First-principles data

bare Rh(111) surface, N atom (bonded to 2 C and Sn, and to Rh of the surface; one of 2 alike) of intact adsorbed Sn(NMe2)4, coverage 1.01 per nm² by r2SCAN+rVV10 (remark: partly dissociated, with a bond stretched by over 18%; at best metastable, as a reacted form is lower) => min. N-C bond distance 1.45 Å, length of the longest nitrogen–carbon bond 1.46 Å, r(N-Sn) 2.43 Å, adsorbate–surface N–Rh bond length 2.08 Å, height relative to the topmost heavy atom of the surface before adsorption 2.2 Å
bare NiSi (010) substrate (Pnma axes, b < a, c), N atom (bonded to 2 C, and to Si of the surface) of intact adsorbed pyridine, coverage 0.89 per nm² by r2SCAN+rVV10 (remark: the thin slab distorts; the surface is metastable, as it has a lower form) => min. N-C bond distance 1.34 Å, length of the longest nitrogen–carbon bond 1.49 Å, adsorbate–surface N–Si bond length 1.83 Å, height relative to the topmost heavy atom of the surface before adsorption 1.5 Å
bare amorphous InGaZnO4 substrate, N atom (bonded to 2 C and Zr, and to Ga of the surface) of intact adsorbed Zr(NMe2)4, coverage 0.86 per nm² by r2SCAN+rVV10 (remark: one small patch, and a learned potential made the glass; partly dissociated, with a bond stretched by over 18%) => min. N-C bond distance 1.47 Å, length of the longest nitrogen–carbon bond 1.48 Å, r(N-Zr) 2.32 Å, adsorbate–surface N–Ga bond length 2.04 Å, height relative to the topmost heavy atom of the surface before adsorption 0.0 Å
hydroxylated (-111) surface of monoclinic HfO2 with 2.3 terminal and 2.3 bridging OH groups per nm², N atom (in C8H21HfN2O; bonded to 2 C and Hf) of the adsorbed product of the step O-Hf(NEt2)3* + H2O → O-Hf(NEt2)2(OH)* + HNEt2 (earlier: Hf(NEt2)4 binds at O-H and loses NEt2 as HNEt2), coverage 0.76 per nm² by r2SCAN+rVV10 (remark: the product may have lower forms) => min. N-C bond distance 1.45 Å, length of the longest nitrogen–carbon bond 1.46 Å, r(N-Hf) 2.05 Å, height relative to the topmost heavy atom of the surface before adsorption 2.8 Å